At the Boltzmann equation in r²SCAN level, LaAlTeO6 (P-6c2) (temperature: 300) shows an average lattice thermal conductivity at 300 K from the Boltzmann transport equation with r2SCAN of 11.59 W m⁻¹ K⁻¹, a lattice thermal conductivity along the least conductive direction at 300 K (r2SCAN) of 11.3 W m⁻¹ K⁻¹, a max/min LTC anisotropy at 300 K (DFT-r2SCAN + BTE) of 1.04, an average frequency-normalised phonon linewidth at 300 K (Boltzmann transport, r2SCAN) of 0.91 % and a ratio of coherence conductivity κ_c to total lattice thermal conductivity κ_L at 300 K (BTE with the r2SCAN functional) of 1.90 %.
At the Boltzmann equation in r²SCAN level, MgBeSiO4 (Pnma, #62) (temperature: 300) shows an average lattice thermal conductivity at 300 K from the Boltzmann transport equation with r2SCAN of 24.12 W m⁻¹ K⁻¹, a lattice thermal conductivity along the least conductive direction at 300 K (r2SCAN) of 15.9 W m⁻¹ K⁻¹, a max/min LTC anisotropy at 300 K (DFT-r2SCAN + BTE) of 1.85, an average frequency-normalised phonon linewidth at 300 K (Boltzmann transport, r2SCAN) of 0.90 % and a ratio of coherence conductivity κ_c to total lattice thermal conductivity κ_L at 300 K (BTE with the r2SCAN functional) of 3.00 %.
According to Boltzmann equation in r²SCAN, Cu3Au3Nb2Se8 (R3m, #160) (temperature: 300) has an average lattice thermal conductivity at 300 K from the Boltzmann transport equation with r2SCAN of 0.57 W m⁻¹ K⁻¹, a r2SCAN BTE phonon thermal conductivity κ_ph in the direction of poorest heat conduction at 300 K of 0.54 W m⁻¹ K⁻¹, a max/min LTC anisotropy at 300 K (DFT-r2SCAN + BTE) of 1.20, an average frequency-normalised phonon linewidth at 300 K (Boltzmann transport, r2SCAN) of 4.50 % and a ratio of coherence conductivity κ_c to total lattice thermal conductivity κ_L at 300 K (BTE with the r2SCAN functional) of 14.80 %.
At the Boltzmann equation in r²SCAN+rVV10 level, AlSi8S (P-3m1, #164) (temperature: 300) shows an average lattice thermal conductivity at 300 K from the Boltzmann transport equation with r2SCAN of 38.42 W m⁻¹ K⁻¹, a r2SCAN BTE phonon thermal conductivity κ_ph in the direction of poorest heat conduction at 300 K of 4.34 W m⁻¹ K⁻¹, a max/min LTC anisotropy at 300 K (DFT-r2SCAN + BTE) of 12.78, an average frequency-normalised phonon linewidth at 300 K (Boltzmann transport, r2SCAN) of 0.42 % and a ratio of coherence conductivity κ_c to total lattice thermal conductivity κ_L at 300 K (BTE with the r2SCAN functional) of 0.96 %.
According to Boltzmann equation in r²SCAN, CsRbHf6O13 (Cm, #8) (temperature: 300) has an average lattice thermal conductivity at 300 K from the Boltzmann transport equation with r2SCAN of 4.10 W m⁻¹ K⁻¹, a lattice thermal conductivity along the least conductive direction at 300 K (r2SCAN) of 2.25 W m⁻¹ K⁻¹, a κ_ph anisotropy (most conductive over least conductive direction) at T = 300 K in r2SCAN of 2.7, a mean phonon Γ/ω (r2SCAN, 300 K) of 1.8 % and a ratio of coherence conductivity κ_c to total lattice thermal conductivity κ_L at 300 K (BTE with the r2SCAN functional) of 7.59 %.
At the Boltzmann equation in r²SCAN level, TiNb3O6 (R-3, #148) (temperature: 300, grain: 50) shows an average lattice thermal conductivity at 300 K from the Boltzmann transport equation with r2SCAN of 11.71 W m⁻¹ K⁻¹, a r2SCAN BTE phonon thermal conductivity κ_ph in the direction of poorest heat conduction at 300 K of 11.04 W m⁻¹ K⁻¹, a max/min LTC anisotropy at 300 K (DFT-r2SCAN + BTE) of 1.18, an average frequency-normalised phonon linewidth at 300 K (Boltzmann transport, r2SCAN) of 1.20 %, a ratio of coherence conductivity κ_c to total lattice thermal conductivity κ_L at 300 K (BTE with the r2SCAN functional) of 2.82 % and an isotropically averaged lattice contribution to the thermal conductivity for a crystallite size of 50 nm at 300 K (DFT, r2SCAN) of 4.3 W m⁻¹ K⁻¹.
According to Boltzmann equation in r²SCAN, La3Au3Bi2Sb2 (I213) (temperature: 300) has an average lattice thermal conductivity at 300 K from the Boltzmann transport equation with r2SCAN of 1.42 W m⁻¹ K⁻¹, a r2SCAN BTE phonon thermal conductivity κ_ph in the direction of poorest heat conduction at 300 K of 1.42 W m⁻¹ K⁻¹, a max/min LTC anisotropy at 300 K (DFT-r2SCAN + BTE) of 1.00, an average frequency-normalised phonon linewidth at 300 K (Boltzmann transport, r2SCAN) of 1.55 % and a ratio of coherence conductivity κ_c to total lattice thermal conductivity κ_L at 300 K (BTE with the r2SCAN functional) of 8.87 %.
At the Boltzmann equation in r²SCAN+rVV10 level, Sr2ZnAs2 (Ibam, #72) (temperature: 300) shows an average lattice thermal conductivity at 300 K from the Boltzmann transport equation with r2SCAN of 2.20 W m⁻¹ K⁻¹, a r2SCAN BTE phonon thermal conductivity κ_ph in the direction of poorest heat conduction at 300 K of 1.95 W m⁻¹ K⁻¹, a max/min LTC anisotropy at 300 K (DFT-r2SCAN + BTE) of 1.28, an average frequency-normalised phonon linewidth at 300 K (Boltzmann transport, r2SCAN) of 1.89 % and a ratio of coherence conductivity κ_c to total lattice thermal conductivity κ_L at 300 K (BTE with the r2SCAN functional) of 7.52 %.
According to Boltzmann equation in r²SCAN, Lu3YC3 (R3c, #161) (temperature: 300) has an average lattice thermal conductivity at 300 K from the Boltzmann transport equation with r2SCAN of 4.36 W m⁻¹ K⁻¹, a r2SCAN BTE phonon thermal conductivity κ_ph in the direction of poorest heat conduction at 300 K of 4.02 W m⁻¹ K⁻¹, a max/min LTC anisotropy at 300 K (DFT-r2SCAN + BTE) of 1.26, an average frequency-normalised phonon linewidth at 300 K (Boltzmann transport, r2SCAN) of 1.58 % and a ratio of coherence conductivity κ_c to total lattice thermal conductivity κ_L at 300 K (BTE with the r2SCAN functional) of 8.05 %.
According to Boltzmann equation in r²SCAN, AgCu2PSe4 (Pmn21, #31) (temperature: 300) has an average lattice thermal conductivity at 300 K from the Boltzmann transport equation with r2SCAN of 0.80 W m⁻¹ K⁻¹, a r2SCAN BTE phonon thermal conductivity κ_ph in the direction of poorest heat conduction at 300 K of 0.69 W m⁻¹ K⁻¹, a max/min LTC anisotropy at 300 K (DFT-r2SCAN + BTE) of 1.28, an average frequency-normalised phonon linewidth at 300 K (Boltzmann transport, r2SCAN) of 6.20 % and a ratio of coherence conductivity κ_c to total lattice thermal conductivity κ_L at 300 K (BTE with the r2SCAN functional) of 18.03 %.
According to Boltzmann equation in r²SCAN, Lu2CrTh3O12 (Cmmm) (temperature: 300) has an average lattice thermal conductivity at 300 K from the Boltzmann transport equation with r2SCAN of 5.50 W m⁻¹ K⁻¹, a lattice thermal conductivity along the least conductive direction at 300 K (r2SCAN) of 2.25 W m⁻¹ K⁻¹, a κ_ph anisotropy (most conductive over least conductive direction) at T = 300 K in r2SCAN of 3.2, a mean phonon Γ/ω (r2SCAN, 300 K) of 2.7 % and a ratio of coherence conductivity κ_c to total lattice thermal conductivity κ_L at 300 K (BTE with the r2SCAN functional) of 12.62 %.
According to Boltzmann equation in r²SCAN, chalcopyrite ZnSnN2 (temperature: 300, grain: 20) has an average lattice thermal conductivity at 300 K from the Boltzmann transport equation with r2SCAN of 48.00 W m⁻¹ K⁻¹, a r2SCAN BTE phonon thermal conductivity κ_ph in the direction of poorest heat conduction at 300 K of 46.07 W m⁻¹ K⁻¹, a max/min LTC anisotropy at 300 K (DFT-r2SCAN + BTE) of 1.13, an average frequency-normalised phonon linewidth at 300 K (Boltzmann transport, r2SCAN) of 0.40 %, a ratio of coherence conductivity κ_c to total lattice thermal conductivity κ_L at 300 K (BTE with the r2SCAN functional) of 1.00 % and an isotropically averaged lattice contribution to the thermal conductivity for a crystallite size of 20 nm at 300 K (DFT, r2SCAN) of 8.4 W m⁻¹ K⁻¹.
At the Boltzmann equation in r²SCAN level, WO3 (Aea2, #41) (temperature: 300) shows an average lattice thermal conductivity at 300 K from the Boltzmann transport equation with r2SCAN of 4.52 W m⁻¹ K⁻¹, a lattice thermal conductivity along the least conductive direction at 300 K (r2SCAN) of 2.41 W m⁻¹ K⁻¹, a κ_ph anisotropy (most conductive over least conductive direction) at T = 300 K in r2SCAN of 3.4, a mean phonon Γ/ω (r2SCAN, 300 K) of 1.9 % and a ratio of coherence conductivity κ_c to total lattice thermal conductivity κ_L at 300 K (BTE with the r2SCAN functional) of 18.27 %.
According to Boltzmann equation in r²SCAN, spinel MgRh2O4 (Fd-3m, #227) (temperature: 300) has an average lattice thermal conductivity at 300 K from the Boltzmann transport equation with r2SCAN of 55.97 W m⁻¹ K⁻¹, a r2SCAN BTE phonon thermal conductivity κ_ph in the direction of poorest heat conduction at 300 K of 55.97 W m⁻¹ K⁻¹, a max/min LTC anisotropy at 300 K (DFT-r2SCAN + BTE) of 1.00, an average frequency-normalised phonon linewidth at 300 K (Boltzmann transport, r2SCAN) of 0.46 % and a ratio of coherence conductivity κ_c to total lattice thermal conductivity κ_L at 300 K (BTE with the r2SCAN functional) of 0.70 %.
According to Boltzmann equation in r²SCAN, Mg5Sn3(CN2)2N6 (R-3m, #166) (temperature: 300) has an average lattice thermal conductivity at 300 K from the Boltzmann transport equation with r2SCAN of 11.83 W m⁻¹ K⁻¹, a r2SCAN BTE phonon thermal conductivity κ_ph in the direction of poorest heat conduction at 300 K of 6.00 W m⁻¹ K⁻¹, a max/min LTC anisotropy at 300 K (DFT-r2SCAN + BTE) of 2.46, an average frequency-normalised phonon linewidth at 300 K (Boltzmann transport, r2SCAN) of 1.85 % and a ratio of coherence conductivity κ_c to total lattice thermal conductivity κ_L at 300 K (BTE with the r2SCAN functional) of 4.20 %.
At the Boltzmann equation in r²SCAN+rVV10 level, OsMo2Te4 (P-1) (temperature: 300, grain: 20) shows an average lattice thermal conductivity at 300 K from the Boltzmann transport equation with r2SCAN of 7.48 W m⁻¹ K⁻¹, a r2SCAN BTE phonon thermal conductivity κ_ph in the direction of poorest heat conduction at 300 K of 7.02 W m⁻¹ K⁻¹, a max/min LTC anisotropy at 300 K (DFT-r2SCAN + BTE) of 1.12, an average frequency-normalised phonon linewidth at 300 K (Boltzmann transport, r2SCAN) of 0.63 %, a ratio of coherence conductivity κ_c to total lattice thermal conductivity κ_L at 300 K (BTE with the r2SCAN functional) of 0.62 % and a κ_l,avg at T = 300 K and grain size d = 20 nm from r²SCAN Boltzmann transport calculations of 1.31 W m⁻¹ K⁻¹.